Simulation summary

According to PBEsol, OsBi6O12 (space group R-3, #148) (at a pressure of 8 GPa) has an atomic volume of 14 Å^3/atom. According to HSE06, AgInGa5 (space group P4/mmm, #123) has a mean density of states in a window of roughly ±0.2 eV centred on E_F of 0.254 states/eV per atom. According to evGW0@r²SCAN, tetragonal trizinc diphosphide ((001)-plane biaxial strain: -3%) has a calculated lowest direct band-gap energy E_dir of 0.806 eV. In experiments on unstrained Zn3P2 (P42/nmc), the band gap is 1.5 eV. At the N12 level, SrLaFe2O5 (space group P4/mmm) (remark: doubtful) shows a formation energy per atom of -2.1 eV atom⁻¹.